Within DFT (PBEsol), Pb$_2$SnTiO$_6$ [P2$_1$/c, No. 14] (+3% biaxial strain in the (001) plane) is found to have a volume of 13.2 Å³/atom.